DFT results

According to r2SCAN meta-GGA, Y2Fe3Ir2B4 (Fmmm, #69) has a states at the Fermi level of 0.15 per eV per atom.
At the r2SCAN meta-GGA level, Sc2ZrN2 (R-3m, #166) shows a states at the Fermi level of 0.23 per eV per atom.
At the r2SCAN meta-GGA level, YPt9Sn2 (P4/mmm) shows a states at the Fermi level of 0.47 per eV per atom.
According to r2SCAN meta-GGA, HfZr2Ir (I-42m, #121) has a states at the Fermi level of 0.96 per eV per atom.
At the r2SCAN+rVV10 level, V2S (P4/nmm) shows a states at the Fermi level of 0.57 per eV per atom.
According to r2SCAN meta-GGA, HfTiMoAu (P4mm) has a states at the Fermi level of 0.75 per eV per atom.
According to r2SCAN+rVV10, UCdBi2 (P4/mmm, #123) has a states at the Fermi level of 0.79 per eV per atom.
At the r2SCAN meta-GGA level, Ti4Nb3Al (P4/mmm, #123) shows a states at the Fermi level of 1.00 per eV per atom.
According to r2SCAN meta-GGA, TaNi7As2 (I4/mmm, #139) has a states at the Fermi level of 0.54 per eV per atom.
At the r2SCAN meta-GGA level, Ca3La2Ag9 (C222) shows a states at the Fermi level of 0.54 per eV per atom.
At the r2SCAN meta-GGA level, Cu6CoGeS8 (F-43m, #216) shows a states at the Fermi level of 0.59 per eV per atom.
At the r2SCAN meta-GGA level, Co2TaAl (P4/mmm, #123) shows a states at the Fermi level of 0.36 per eV per atom.
According to r2SCAN meta-GGA, BaMg4Cu (Pmma, #51) has a states at the Fermi level of 0.65 per eV per atom.
At the r2SCAN meta-GGA level, YMg5Rh6 (Cmmm) shows a states at the Fermi level of 0.44 per eV per atom.
According to r2SCAN+U, NiAsO2 (R-3m, #166) has a states at the Fermi level of 0.21 per eV per atom.
According to r2SCAN meta-GGA, Co5Ga3Ge2 (Cmcm, #63) has a states at the Fermi level of 0.52 per eV per atom.